Calculated properties

| Crystal | Symmetry | Case | Theory | Remark | Result |
|---|---|---|---|---|---|
| diamond cubic silicon | Fd-3m | interstitial tantalum (Ta_i), M_tot = 3 μ_B at q = +2, M_tot = 2 μ_B at q = +1 | HISS | the spin is unsure; such values missed their lab check | emission linewidth at 0 K for electron capture by the +2 charge state 0.12 eV; emission FWHM at 0 K for hole capture in charge state +1 0.12 eV |
| MoCl2(a) → MoCl(a) + Cl(a) on the Mo(110) surface with a preadsorbed carbon density of 5.3 atoms/nm² | - | supercell area of 1.12 nm² | optB88-vdW//rev-vdW-DF2 | the same calculation in rev-vdW-DF2 missed its lab check on clean surfaces' barriers; the surface itself rearranges; the layer has a lower arrangement that the search missed; the layer rearranges into a higher form than its reference, and a lower one may exist | ETS − EIS, with the adsorbed reactant as initial state 0.27 eV |
| wurtzite aluminum nitride | - | lanthanum substituting for aluminum (La_Al) | DD-RSH-CAM | - | 0–0 transition energy for electron capture starting from charge state +1 5.19 eV; relaxation energy for electron capture in charge state +1 0.83 eV; ⟨ħω⟩ (e⁻ capture, initial q = +1) 73 meV; S (Huang–Rhys, lower bound) for e⁻ capture at q = +1 11.4; classical electron capture barrier ΔEb (initial charge +1) 5.68 eV; photoluminescence peak energy for radiative recombination of a conduction-band electron with the defect in charge state +1 4.35 eV |
| cubic trimolybdenum silicide | Pm-3n | vacant silicon site (Va_Si) | RPBE + dilute-defect thermodynamics | the same calculation in r2SCAN missed its lab check on diffusion in compounds | Arrhenius formation energy at 300 °C at exact stoichiometry 2.82 eV; apparent defect formation energy at 300 °C, 0.2 at.% excess Mo 1.53 eV; apparent defect formation energy at 300 °C, 0.2 at.% excess Si 4.10 eV |
| In2O3 in the amorphous state | - | O atom (bonded to 3 In; 2.81 Å from the defect) at interstitial H (charge -1; as H on metal; nearest metals In at 1.9 Å, In at 2.0 Å, In at 2.8 Å, In at 2.8 Å and In at 3.3 Å) | r2SCAN | such values missed their lab check; a learned potential made the glass; usually not the lowest form at this charge | ¹⁷O NMR quadrupolar coupling parameter C_Q 3.58 MHz; ηQ 0.28 |
| amorphous Si3N4 with 4.3 NH2 and 4.3 NH per nm² | - | reaction N-H* + HfCl4 → N-HfCl3* + HCl at a full inhibitor layer of butyltrihydroxysilane (bound by Si(nBu)(OH)3 + NH2* → SiC4H11O3* + NH3; 3.4 per nm²), 1.16 nm² cell, gas at 10 Pa | transition-state theory on r²SCAN+rVV10 | not checked against measurements; an unconfirmed saddle; its edge-sharing tetrahedra may be unusually reactive; one patch of a glass that a learned potential made; the separated products may be too high; the slab has a lower form; with estimated vibrations | lg(r_net / s⁻¹) per site, competing pathways excluded, T = 150 °C -16.2; lg(r_net / s⁻¹) per site, competing pathways excluded, T = 250 °C -13.5; lg(r_net / s⁻¹) per site, competing pathways excluded, T = 350 °C -11.6 |
| substitutional F on the Se site in a freestanding pentagonal PdSe2 monolayer | - | - | rev-vdW-DF2 | a lower bound, as the guest's own compounds aren't counted; not checked against measurements | neutral defect formation energy (Se-rich, F from F2 gas) -0.80 eV; neutral defect formation energy (Pd-rich, F from F2 gas) -0.99 eV |
| Ir(c-CH2CHCHCHCHCH)* → Ir* + c-CH2CHCHCHCHCH* on Ir(111) | - | - | harmonic transition-state theory on r²SCAN+rVV10//rev-vdW-DF2 | the same calculation in rev-vdW-DF2 missed its lab check on barriers | log10(kf/s⁻¹) at 200 °C 5.2; log10(kf/s⁻¹) at 300 °C 6.2; log10(kf/s⁻¹) at 400 °C 6.9; log10(k_rev/s⁻¹) at 300 °C, per site at unit coverages 7.2 |
| W monomer on W(110) | - | - | PBEsol | the same calculation in r2SCAN+rVV10 missed its lab check on barriers | minimum activation energy for surface diffusion by hopping 0.958 eV |
| alpha-quartz silica | - | scandium substituting for silicon (Sc_Si), charge +1, spin 1, about C1 symmetry, nucleus: O with 1 Si at 1.67 Å and 1 Sc at 2.18 Å, 2.9 Å from the atom with the most spin | HSE06 | a lower, rearranged state exists | oxygen-17 hyperfine interaction tensor eigenvalue closest to zero 38.8 MHz; ¹⁷O principal hyperfine coupling constant (middle by magnitude) 39.4 MHz; largest-magnitude principal value of the ¹⁷O hyperfine tensor -152 MHz; A_iso^core(¹⁷O) 53.5 MHz |
| hexagonal osmium | P6_3/mmc | I2 stacking fault on (0001) | RPBE on r²SCAN geometries | not checked against measurements | planar fault energy 720 mJ/m² |
| the gas-phase dissociation Ru(NMe2)2⁻ → Ru(NMe2) + NMe2⁻ | - | - | ωB97M-V//ωB97X-D3(BJ) | not checked against measurements; a ground state's spin is unsure | energy of dissociation at 0 K 3.30 eV |
| adsorbate-free As-terminated Si(001) surface with 2×1 periodicity | - | reaction As2(g) → As2* (adsorption of a growth species), 2.36 nm² supercell | RPBE//r²SCAN+rVV10 | not checked against measurements; includes a rearrangement of the surface | ΔE_ads (negative when energetically favorable) 0.19 eV |
| In-Ga-Zn oxide (amorphous, 1:2:1 metal atomic ratio) | - | O atom (bonded to 3 In and 1 Ga; 2.46 Å from the defect) at an O vacancy (charge 0; the missing O was bonded to 1 In, 2 Ga and 1 Zn; nearest metals Ga at 1.6 Å, In at 1.7 Å, Ga at 2.5 Å, Zn at 2.6 Å and In at 3.8 Å) | HSE06 on r²SCAN geometries | such values missed their lab check; a learned potential made the glass | ¹⁷O NMR quadrupolar coupling parameter C_Q 1.78 MHz |
| gas-phase dissociative ionization e⁻ + Hthd → thd⁺ (rearranged) + H + 2 e⁻ | - | parent molecule: 2,2,6,6-tetramethyl-3,5-heptanedione (enol), thd: the neutral radical of the 2,2,6,6-tetramethyl-3,5-heptanedionato ligand | ωB97M-V//ωB97X-D3(BJ) | - | thermochemical reaction threshold ΔE(0 K) 10.20 eV |
| beta-gallium oxide | C2/m | interstitial hydrogen (H_i), in the q = +1 charge state | HSE06 | - | nearest-neighbor H–O distance 1.06 angstrom; bond-stretching force constant k between H and its nearest O neighbor 15.4 eV/Å²; distance between H and its 2nd closest neighboring O atom 1.39 angstrom; H–O stretching force constant for the 2nd nearest O atom -3.8 eV/Å²; d(H–Ga) for the 2 closest Ga atoms 2.35 angstrom; H–Ga bond-stretching stiffness for each of the 2 Ga atoms closest to H 2.9 eV/Å² |
| quartz-type germanium dioxide | - | nitrogen substituting for oxygen (N_O), charge +1, spin 1, about C1 symmetry, nucleus: Ge with 3 O at 1.71 to 1.73 Å and 1 N at 1.93 Å, 1.93 Å from the atom with the most spin | HSE06 | a lower, rearranged state exists | ⁷³Ge quadrupolar coupling constant -58.1 MHz; quadrupolar asymmetry parameter ηQ 0.12; net unpaired spin inside the atomic Voronoi polyhedron -0.004 electrons; integrated s spin density inside the atomic PAW sphere -0.006 electrons; l = 1 component of the spin population in the atom's PAW sphere -0.017 electrons; atomic d spin population ρd (PAW sphere) 0.006 electrons |
| bare Ru(0001) versus amorphous TiO2 with 4.1 OH per nm² | - | initial uptake of tricarbonyl(2,3-dimethylbutadiene)ruthenium with no inhibitor, precursor at 10 Pa | transition-state theory on rev-vdW-DF2//r²SCAN+rVV10 (no better than guessing on published processes) | this method missed its lab check on sticking probabilities; first steps on ideal surfaces, not a film's selectivity; one patch of a glass that a learned potential made; the limits are for a further step that takes 1 s or no time; this approach missed its lab check on selectivity; uptake on Ru(0001) may be too high | lower bound on log10(r_uptake on Ru(0001) / r_uptake on TiO2) at 150 °C 5.0; lower bound on log10(r_uptake on Ru(0001) / r_uptake on TiO2) at 250 °C 5.1; lower bound on log10(r_uptake on Ru(0001) / r_uptake on TiO2) at 350 °C 5.2; upper limit of the common logarithm of the uptake rate on Ru(0001) divided by that on TiO2, 150 °C 15.0; upper limit of the common logarithm of the uptake rate on Ru(0001) divided by that on TiO2, 250 °C 14.7; upper limit of the common logarithm of the uptake rate on Ru(0001) divided by that on TiO2, 350 °C 13.2 |
| AlB2-type TaB2 | P6/mmm | - | rev-vdW-DF2 | not checked against measurements | enthalpy of formation at 298 K (harmonic approximation) -0.662 eV/atom |
| amorphous InGaZnO4 of low density (5.53 g/cm³) | - | Zn atom (bonded to 4 O; to 5 O without the defect; 3.79 Å from the defect) at an O vacancy holding one H (charge -1; as H on metal; the missing O was bonded to 2 In and 1 Ga; nearest metals In at 1.4 Å, In at 2.1 Å, Ga at 2.7 Å, Ga at 3.2 Å and Zn at 3.2 Å) | HSE06 on r²SCAN geometries | such values missed their lab check; a learned potential made the glass; it may ionize in a larger cell; metals trap two of the electrons, and in HSE06 such forms are almost never as stable as charge +1 | ⁶⁷Zn C_Q -21.6 MHz |
| Cl–Cr pair (neutral atoms, isolated) | - | spin-polarized (unrestricted), lowest state found | scalar-relativistic CCSD(T) | unlike r2SCAN's | number of excess majority-spin electrons at a distance of 1.2 Å 3; number of excess majority-spin electrons at a distance of 1.3 Å 3; number of excess majority-spin electrons at a distance of 1.4 Å 3 |
| orthorhombic silicon carbodiimide nitride | Aea2 | sulfur substituting for nitrogen (S_N), Wyckoff 8b site, 1-fold coordinated by C, mean neighbour distance 1.21 Å | r²SCAN with HSE06 band edges | this method missed its lab check on levels | 0–0 transition energy for electron capture starting from charge state +1 3.14 eV; relaxation energy for electron capture in charge state +1 1.41 eV; ⟨ħω⟩ (e⁻ capture, initial q = +1) 102 meV; S (Huang–Rhys, lower bound) for e⁻ capture at q = +1 13.8; classical electron capture barrier ΔEb (initial charge +1) 0.53 eV; emission linewidth at 300 K for electron capture by the +1 charge state 0.91 eV |
| initially clean Al(100) after adsorption of 9.4 O atoms per nm² | - | reaction O(g) → O(surface), 1.27 nm² supercell | rev-vdW-DF2//r²SCAN+rVV10 | r2SCAN+rVV10 missed its lab check; a rebuilt layer, which a real surface needn't reach | mean differential reaction energy over the range from zero to this coverage -7.89 eV |
| the gas-phase dissociative ionization e⁻ + GaHBr2 → GaHBr + Br⁺ + 2 e⁻ | - | - | CCSD(T)//ωB97X-D3(BJ) | not checked against measurements | thermochemical reaction threshold ΔE(0 K) 15.41 eV |